DFT results

The reaction Zn* + DME(g) → Zn(DME)* (DME = 1,2-dimethoxyethane) at a top Zn atom (originally bonded to 4 F and 1 O) on fluorinated ZnO(10-10) in the wurtzite structure, 11.9×10¹⁴ F/cm² (1.34 nm² cell) was studied in RPBE//r2SCAN+rVV10 (remark: not checked against measurements; the surface is metastable, as it has a lower form), where its reaction energy of the ligand's uptake equals -0.03 eV. Within HSE06 on r2SCAN geometries, an O atom (bonded to 1 In and 3 Zn; 2.61 Å from the defect) at an O vacancy holding one H (charge -1; as H on metal; the missing O was bonded to 4 In; nearest metals In at 1.9 Å, In at 2.1 Å, In at 2.3 Å, In at 2.6 Å and Zn at 3.1 Å) in amorphous oxide of In and Zn in the atomic ratio 1:1 (remark: such values missed their lab check; a learned potential made the glass; it may ionize in a larger cell; metals trap two of the electrons, and in HSE06 such forms are almost never as stable as charge +1; the sign means little, as η is near 1) is found to have a C_Q (e²qQ/h) of ¹⁷O of 2.12 MHz. Within LAK with a full core hole on r2SCAN geometries, a hydroxyl's O at interstitial H (charge +1) in amorphous oxide of In and Ga in the atomic ratio 3:1 (remark: such values missed their lab check; a learned potential made the glass; some sites aren't minima in HSE06; some sites include a lasting rearrangement of the glass) is found to have an O K-edge XAS onset shift vs. the same atom without the defect (mean of 16 sites) of 2.08 eV, an O K-edge XANES onset shift vs. the same atom without the defect (min of 16 sites) of 1.33 eV, a maximum signed shift among 16 sites of the O K-edge NEXAFS onset from that of the same atom in the defect-free cell of 2.52 eV, an O K-edge NEXAFS onset shift scatter (1σ, N = 16 sites) of 0.27 eV, a shift in the O K-edge absorption threshold from that of the same atom with no defect, average of the 4 sites with bonds to 2 indium and 1 gallium atoms of 2.07 eV and a shift of the onset of the O K-edge absorption (relative to the same atom without the defect, mean over the 9 sites where it's bonded to 3 In) of 2.08 eV. Within r2SCAN, the point defect V_O in hexagonal La2O3 (space group P-3m1) (on the O site with 6 La neighbours at a mean 2.73 Å, net spin 0 μB at charge 0 and 1 μB at charge -1) (remark: one charge is never the lowest (negative U); one charge would lose its carrier to a band; such values missed their lab check) is found to have a lattice relaxation energy in charge state 0, starting from the relaxed structure of charge state -1 of 0.84 eV, a Huang–Rhys factor in charge state 0, starting from the geometry of charge state -1 of 23, an energy of the effective phonon mode at charge 0, 1D configuration coordinate for the 0/-1 transition of 29 meV and an energy of the effective phonon mode at charge -1, 1D configuration coordinate for the 0/-1 transition of 24 meV. solid Ga(C7H9N)Cl3 (C7H9N has SMILES Cc1cncc(C)c1) (molecular crystal, space group P-1, 2 formula units per primitive cell) was studied in PBE0-D4//rev-vdW-DF2 (remark: the same calculation in rev-vdW-DF2 missed its lab check on differences between like compounds), where its static-lattice sublimation energy equals 123.9 kJ mol⁻¹, its molar enthalpy of sublimation at T = 298 K equals 117.0 kJ mol⁻¹ and its ΔE_disp (D4 part of the static sublimation energy) equals 101.7 kJ mol⁻¹. Within PBEsol on r2SCAN+rVV10 geometries, a short-circuited SrVO3(001)/ZrO2(001)/SrVO3(001) capacitor with a polar Pca2_1 film and SrO-terminated electrodes (8 cation planes thick, cubic perovskite SrVO3 strained to fit the film, abrupt single-domain model, polarization counted from cubic fluorite) (remark: the same calculation in r2SCAN+rVV10 missed its lab check; the electrode is strained by up to 6.3%; sensitive to spin; includes any change in the interface's bonding) is found to have a change in electron barrier height on polarisation reversal (pointing away from the electrode minus towards it) of -0.21 eV. The etch step *AlBr + *Br → AlBr2(g) (the Al is an adatom, and takes Br from the terrace) on Al(111) bearing 3.6 terrace Br per nm² (1.10 nm² cell) was studied in r2SCAN+rVV10 (remark: the saddle may be that of another motion), where its zero-point energy (ZPE) contribution to the barrier height, relative to the path's starting point equals -0.01 eV. Within r2SCAN, Ga-doped ZnO (P63mc, 2.78% of Zn sites substituted, 1.2×10²¹ cm⁻³) (periodic array of neutral dopants, at the undoped r2SCAN lattice, no spin-orbit coupling) (remark: not checked against measurements) is found to have a Fermi energy above the conduction band edge for jellium doping of the pure host to the same electron density of 1.222 eV. delta-Al3Pd2 (space group P-3m1) (r2SCAN structure) was studied in r2SCAN + Boltzmann transport with a constant relaxation time (remark: this method missed its lab check on Hall coefficients for a constant mean free path), where its initial slope dρ_H/dB of the ordinary Hall resistivity for B ∥ a at 295 K (negative if electron-like) equals 2.92 ×10⁻¹⁰ m³/C, its 295 K low-field ordinary Hall coefficient (B along c, electrons negative, holes positive) equals 3.94 ×10⁻¹⁰ m³/C and its direction-averaged initial slope dρ_H/dB of the ordinary Hall resistivity at 295 K (negative if electron-like) equals 3.26 ×10⁻¹⁰ m³/C. Within r2SCAN ΔSCF on r2SCAN+rVV10 geometries, a C atom (in C3H8AlO2; bonded to 3 H and C; one of 2 alike) of the adsorbed product of the step O-AlMe(OiPr)* + H2O → O-Al(OH)(OiPr)* + CH4 (earlier: AlMe2(OiPr) monomer binds at O-H and loses Me as CH4) on amorphous InGaZnO4 with 6.9 OH per nm² (coverage 0.86 per nm²) (remark: not checked against measurements; one small patch, and a learned potential made the glass; the surface is metastable, as it has a lower form; the product may have lower forms) is found to have a C 1s core-level shift with respect to C bound to 3 H and one C in gas-phase dimethylaluminum isopropoxide (DMAI) of -0.54 eV, an initial-state part of the C 1s shift (relative to C bonded to 3 H and C in gaseous AlMe2(OiPr)) of 0.26 eV and a final-state (screening) part of the C 1s shift (relative to C bonded to 3 H and C in gaseous AlMe2(OiPr)) of -0.80 eV. Within RPBE//PBE0-D3(BJ), the gas-phase reaction SiH2F2 → SiHF + HF (remark: the same calculation in ωB97M-V missed its lab check on main-group barriers) is found to have an activation enthalpy of an individual reaction step at 298 K of 326.1 kJ mol⁻¹. the aqueous reaction H3PO4 + In(OH)2(OGa(OH)2(H2O))(H2O) → P(O)(OH)2(OIn(OH)2(H2O)) + Ga(OH)3(H2O) (undissociated molecules at 1 mol/L in pure water, no explicit solvent) was studied in ωB97M-V/SMD//B3LYP-D4 (remark: checked against only a few measurements), where its free-energy change ΔG from reactants to products at 25 °C equals -10.4 kJ mol⁻¹ and its ΔE_rxn (electronic) equals -3.1 kJ mol⁻¹. substitutional Ni at the Rh site 4.3 Å below the Al/Rh-terminated RhAl(110) surface was studied in rev-vdW-DF2 (remark: this method missed its lab check on pure metals), where its substitution energy E_sub (Ni from FM bulk Ni, Rh to bulk Rh) equals 1.08 eV. Within r2SCAN ΔSCF on HSE06 geometries, an O atom (bonded to 3 Hf at 2.04 to 2.14 Å; 1.8 Å into the monoclinic HfO2 from the interface) in a stack of monoclinic HfO2(001) on amorphous SiO2 (remark: atoms' shifts narrowly missed their lab check; one small model of the interface) is found to have an O 1s BE shift vs. the mean BE inside m-HfO2 of -0.09 eV. An ordered monolayer of the phosphonic acid C4H11O3P (R-PO(OH)2 → RPO3* + H2, R = butyl) on bare Ru(0001) (4.54 molecules per nm², 2 per cell) was studied in rev-vdW-DF2, where its N_gauche in the tails equals 0 per cell, its mean number of adsorbate–substrate bonds equals 3 per molecule and its bond length ⟨r(O_mol–Ru_surf)⟩ equals 2.04 angstrom. the gas-phase dissociation MoO2 → MoO + O was studied in PBE0-D3(BJ)//ωB97X-D3(BJ) (remark: not checked against measurements), where its BDE(0 K) equals 6.16 eV. Tricarbonyl(trimethylenemethane)ruthenium adsorbed on a full inhibitor layer of 1,2,4-triazole (bound by triazole → C2H2N3* + ½ H2; 5.6 per nm²) on bare (100) face of TiN (1.78 nm² cell) was studied in r2SCAN+rVV10, where its d(H_mol···N_inh), shortest equals 2.52 angstrom, its elevation of the precursor's Ru above the highest non-hydrogen atom of the undisturbed layer equals 3.2 angstrom and its q_Bader of the adsorbed molecule equals 0.00 e. Within scalar-relativistic PBE0, an isolated Cr⁰–As⁰ atom pair (lowest electronic state found, relative to the separate atoms) (remark: not checked against measurements) is found to have an interaction energy at a separation of 1.2 Å of 42.53 eV, an interaction energy at a separation of 1.3 Å of 27.06 eV, an interaction energy at a separation of 1.4 Å of 16.95 eV, an interaction energy at a separation of 1.5 Å of 10.16 eV, an interaction energy at a separation of 1.6 Å of 5.666 eV and an interaction energy at a separation of 1.8 Å of 0.847 eV. an isolated B⁰–Ag⁰ atom pair (lowest electronic state found, relative to the separate atoms) was studied in scalar-relativistic ωB97M-V (remark: not checked against measurements), where its interaction energy at a separation of 0.4 Å equals 923.1 eV, its interaction energy at a separation of 0.45 Å equals 673.3 eV, its interaction energy at a separation of 0.5 Å equals 504.7 eV, its interaction energy at a separation of 0.6 Å equals 296.1 eV, its interaction energy at a separation of 0.7 Å equals 170.7 eV and its interaction energy at a separation of 0.8 Å equals 98.24 eV. Within r2SCAN+rVV10, a free-standing (011) slab of polar orthorhombic (Pca21) HfO2 with 8 cation layers (polar axis c, with 1 × (O²⁻ added on the positive face and O²⁻ taken off on the negative face) per 37 Å² cell) (remark: not checked against measurements; includes the effect of the field from its faces' net charge; it may have no barrier to the lower form; only metastable) is found to have an excess normal force per unit width per face along the 5.22 Å cell edge (positive in tension) of -2.29 N/m, a surface excess stress per side of the slab, at right angles to the 5.22 Å cell axis (negative if compressive) of 6.00 N/m and an unsigned excess shear stress τ per film face along the cell's 5.22 Å side of 0.04 N/m. the gas-phase ion-pair formation e⁻ + Si(OMe)2 → Si(OMe)⁺ + OCH3⁻ + e⁻ was studied in r2SCAN-D4//ωB97X-D3(BJ) (remark: not checked against measurements), where its 0 K thermochemical threshold energy equals 9.51 eV. the gas-phase dissociation SnMe3(OSiH3) → SnMe3 + SiH3O was studied in PBE0-D3(BJ)//ωB97X-D3(BJ) (remark: not checked against measurements), where its BDE(0 K) equals 4.21 eV. AuLa2 (space group Pnma) (r2SCAN structure, axes b < a < c) was studied in r2SCAN + spin-orbit coupling, where its specific Sharvin conductance, (111) plane equals 0.371 ×10¹⁵ S/m². Within PBE0-D3(BJ)//ωB97X-D3(BJ), the gas-phase dissociative ionization e⁻ + InClI → InCl + I⁺ + 2 e⁻ (remark: not checked against measurements) is found to have a 0 K thermochemical threshold energy of 11.33 eV. Within r2SCAN, B on C's site next to O on C's site in C (space group Fd-3m) (charge +1) (remark: such values missed their lab check) is found to have an initial-state C 1s BE shift vs. the perfect crystal (avg. of 3 atoms, 2.0 Å from defect center) of -0.49 eV, an initial-state C 1s BE shift vs. the perfect crystal (avg. of 3 atoms, 2.1 Å from defect center) of 3.03 eV, an initial-state C 1s BE shift vs. the perfect crystal (avg. of 3 atoms, 2.6 Å from defect center) of 1.11 eV, an average initial-state C 1s core-level shift (CLS, binding-energy scale) from pristine bulk for 3 atoms in the shell 3.2 Å from the defect center, lower in value of the shell's 2 environments of 0.40 eV and an initial-state C 1s core-level binding energy shift relative to the pristine crystal, averaged over 3 atoms at 3.2 Å from the defect center (higher value of 2 inequivalent site types at that distance) of 1.19 eV. A gain peak (mostly the symmetric C-H stretch of CH3 bonded to N) in the infrared difference spectrum (after less before, reacting groups only, field normal to the surface, 20 cm-1 line width) of the step O-H* + O-Hf(C5H5)(NMe2)2* → (O)2Hf(C5H5)(NMe2)* + HNMe2 (earlier: HfCp(NMe2)3 binds at O-H and loses NMe2 as HNMe2) on a-SiO2 terminated by OH at an areal density of 4.1 nm⁻² (1.5 nm² cell) was studied in r2SCAN+rVV10 (remark: such values missed their lab check in r2SCAN+rVV10; one small patch, and a learned potential made the glass; the product may have lower forms), where its harmonic frequency equals 2960 cm^-1. the reaction Sc(NH2)2(g) + e⁻ → Sc(NH2)⁺(g) + NH2⁻(g) + e⁻ was studied in B2GP-PLYP-D3(BJ)//ωB97X-D3(BJ) (remark: not checked against measurements), where its 0 K thermochemical threshold energy equals 9.49 eV. tetragonal Hf0.5Zr0.5O2 (P42/nmc) (clamped to the polar phase's (111) plane at -2% biaxial strain, in its own lowest orientation, one quasi-random Hf16Zr16O64 cell) was studied in LDA (remark: the same calculation in r2SCAN+rVV10 missed its lab check; the tetragonal cell is distorted, and is tetragonal only on average), where its ⟨ε^S⟩, static relative permittivity equals 23.2, its static κ normal to the film at fixed strain, fourfold axis about 55° off the film normal equals 20.4, its smallest principal component of the clamped static dielectric tensor equals 17.1, its second-largest principal static permittivity at constant strain equals 23.3 and its largest principal static relative permittivity ε^S equals 29.1. tetragonal (P42/nmc) ZrO2 with Y on 6.25% of the cation sites, Ce on 3.12% of the cation sites and compensating vacancies on 1.56% of the O sites (stress-free, one quasi-random Zr29Y2CeO63 cell) was studied in LDA (remark: not checked against measurements), where its mean electronic dielectric constant equals 5.58. Within r2SCAN, the (C_O–C_O) defect complex in monoclinic O2Zr (space group P21/c) (charge -2, on the O site with 4 Zr at 2.15 to 2.27 Å and the O site with 3 Zr at 2.05 to 2.16 Å) is found to have a Bader charge on a single Zr atom at 2.0 Å from the defect centre, the lower of 2 distinct values there of 2.37 e, a Bader charge of one Zr atom 2.0 Å from the defect center (higher value of the 2 types at that distance) of 2.43 e, a net Bader charge of one zirconium atom located 2.4 Å from the centre of the defect of 2.53 e, a net Bader charge of one oxygen atom located 2.7 Å from the centre of the defect of -1.34 e, a net Bader charge of one oxygen atom located 2.8 Å from the centre of the defect of -1.36 e and a net Bader charge of one zirconium atom located 2.9 Å from the centre of the defect of 2.41 e. Within PBE0-D3(BJ)//ωB97X-D3(BJ), the gas-phase dissociative electron attachment e⁻ + SeCl(OiPr) → SeCl + OiPr⁻ (remark: not checked against measurements) is found to have a 0 K thermochemical threshold energy of 0.67 eV. Within HSE06, an oxygen vacancy in an O-excess (5.6 nm⁻²) stack of monoclinic HfO2(010) between Mo(110) electrodes (9.5 Å from the electrode's outer plane at interface 2, in the monoclinic HfO2, at a site bonded to 4 Hf, 9.4×10¹³ per cm²) (remark: one site in one model; not checked against measurements) is found to have a defect formation energy at the electrode Fermi level, referenced to O2 molecules of 6.49 eV, an oxygen scavenging energy of this site, with the O ending as an interstitial in the electrode interior (negative = favorable) of 5.99 eV and a segregation energy of this site's O to the nearer interface (negative = segregation favored) of 2.73 eV.